Simulation summary

IrNiPtV in #47 | MACE-MPA-0 (machine-learned potential) | Hill shear modulus: 147.3 GPa | VRH Young's modulus: 373.9 GPa | Hill-averaged Poisson ratio: 0.269 | isotropic aggregate VP: 5.530 km/s | transverse sound velocity vt of the polycrystalline aggregate: 3.109 km/s | Debye temperature from elastic wave velocities: 432.1 K
Bi2GeK2Sn in #156 | r²SCAN | Hill shear modulus: 14.21 GPa | VRH Young's modulus: 35.41 GPa | C11: 47.97 GPa | C12: 16.37 GPa | C13: 12.76 GPa | C33: 33.64 GPa
Na2HgBr2I2 in P1 | PET-OMat-S (machine-learned potential) | Hill shear modulus: 2.10 GPa | VRH Young's modulus: 5.61 GPa | Hill-averaged Poisson ratio: 0.335 | isotropic aggregate VP: 1.521 km/s | transverse sound velocity vt of the polycrystalline aggregate: 0.757 km/s | Debye temperature from elastic wave velocities: 72.35 K
NbRu7 in #42 | PET-MAD-S 1.6 (machine-learned potential) | Hill shear modulus: 110.1 GPa | VRH Young's modulus: 286.2 GPa | Hill-averaged Poisson ratio: 0.300 | isotropic aggregate VP: 5.697 km/s | transverse sound velocity vt of the polycrystalline aggregate: 3.047 km/s | Debye temperature from elastic wave velocities: 420.3 K
Ca2NPtZn in #123 | PET-OMat-S (machine-learned potential) | Hill shear modulus: 38.50 GPa | VRH Young's modulus: 98.05 GPa | C11: 126.2 GPa | C12: 31.44 GPa | C13: 46.17 GPa | C33: 155.5 GPa
Sc2Se2Te in #71 | LDA | Hill shear modulus: 34.07 GPa | VRH Young's modulus: 83.62 GPa | Hill-averaged Poisson ratio: 0.227 | isotropic aggregate VP: 4.400 km/s | transverse sound velocity vt of the polycrystalline aggregate: 2.614 km/s
CsLuSSe in #160 | PET-OMAD-S (machine-learned potential) | Hill shear modulus: 20.99 GPa | VRH Young's modulus: 53.77 GPa | C11: 61.93 GPa | C12: 30.25 GPa | C13: 23.57 GPa | C33: 92.64 GPa
TiMo3CN3 in P3m1 | SevenNet-l3i5 (machine-learned potential) | Hill shear modulus: 107.9 GPa | VRH Young's modulus: 289.1 GPa | C11: 452.4 GPa | C12: 241.5 GPa | C13: 170.7 GPa | C33: 660.6 GPa
BaK2O7Ta2 in #139 | MACE-MPA-0 (machine-learned potential) | Hill shear modulus: 54.42 GPa | VRH Young's modulus: 137.4 GPa | C11: 246.6 GPa | C12: 50.65 GPa | C13: 48.35 GPa | C33: 124.6 GPa
Te2Zr in #11 | r²SCAN | Hill shear modulus: 24.12 GPa | VRH Young's modulus: 62.46 GPa | Hill-averaged Poisson ratio: 0.294 | isotropic aggregate VP: 3.585 km/s | transverse sound velocity vt of the polycrystalline aggregate: 1.935 km/s
Zr2PtS4Se2 in P3m1 | rVV10 | Hill shear modulus: 25.67 GPa | VRH Young's modulus: 63.78 GPa | C11: 133.4 GPa | C12: 32.64 GPa | C13: 15.44 GPa
B2FeRu in #44 | MACE-MPA-0 (machine-learned potential) | Hill shear modulus: 93.11 GPa | VRH Young's modulus: 241.3 GPa | Hill-averaged Poisson ratio: 0.296 | isotropic aggregate VP: 6.458 km/s | transverse sound velocity vt of the polycrystalline aggregate: 3.476 km/s | Debye temperature from elastic wave velocities: 543.3 K